## a-MoO₃ with 4.1 OH/nm² (Mo native oxide model), H2 adsorbed on a full inhibitor layer of aniline (bound by aniline + OH* → C6H6N* + H2O; 2.7 per nm²), 1.46 nm² cell
transition-state theory on r2SCAN+rVV10 results
remark: this method missed its lab check on layers' densities and losses; one patch of a glass that a learned potential made
log10 of the prefactor of molecular desorption in s⁻¹ at 250 °C: 12.1
150 °C rate constant for desorption as the intact molecule, as log10(k/s⁻¹): 12.4
250 °C rate constant for desorption as the intact molecule, as log10(k/s⁻¹): 12.3
350 °C rate constant for desorption as the intact molecule, as log10(k/s⁻¹): 12.3
450 °C rate constant for desorption as the intact molecule, as log10(k/s⁻¹): 12.2

## clean (001) surface of C54-TiSi₂, reaction C6H6N* + H2O → aniline + OH* at a full inhibitor layer of aniline (bound by aniline → C6H6N* + H*; 4.5 per nm²), 1.57 nm² cell, gas at 10 Pa
transition-state theory on r2SCAN+rVV10 results
remark: this method missed its lab check on layers' densities and losses; a higher saddle may lie on the way; a lower path may exist; the saddle may be that of another motion; the slab has a lower form
Arrhenius activation energy for reaction from the adsorbed state (250 °C): 0.95 eV
log10(ν / s⁻¹) of the reaction out of the adsorbed state at 250 °C: 12.6
log10(k/s⁻¹) from the adsorbed state at 250 °C: 3.5
log10 of the reverse rate constant in s⁻¹ at 250 °C: 4.9
log10 of the reactive sticking probability at 250 °C: -6.0

## clean (0001) surface of ruthenium, reaction [C4H9S]* + Al(iBu)3 → iBu* + [C4H9S]Al(iBu)2 (Al(iBu)3 = triisobutylaluminium) at a full inhibitor layer of butanethiol (bound by BuSH → C4H9S* + ½ H2; 5.7 per nm²), less one molecule per cell,, 1.57 nm² cell, gas at 10 Pa
transition-state theory on optB88-vdW//r2SCAN+rVV10 results
remark: not checked against measurements; a higher saddle may lie on the way; an inhibitor lifts off the surface, over an unknown barrier; an unconfirmed saddle; the separated products may be too high; with estimated vibrations
log10 of the net rate per site in s⁻¹ at 150 °C, ignoring competing reactions: -14.1
log10 of the net rate per site in s⁻¹ at 250 °C, ignoring competing reactions: -11.3
log10 of the net rate per site in s⁻¹ at 350 °C, ignoring competing reactions: -9.7

## clean (111) surface of copper, reaction Hf(OiPr)4 → Hf(OiPr)3* + OiPr* (Hf(OiPr)4 = tetraisopropoxohafnium) at a full inhibitor layer of acetic acid (bound by AcOH → C2H3O2* + ½ H2; 6.7 per nm²), less one molecule per cell,, 1.48 nm² cell, gas at 10 Pa
transition-state theory on optB88-vdW//r2SCAN+rVV10 results
remark: not checked against measurements; the inhibitors move aside, over an unknown barrier; with estimated vibrations
log10(k/s⁻¹) from the adsorbed state at 250 °C: 0.4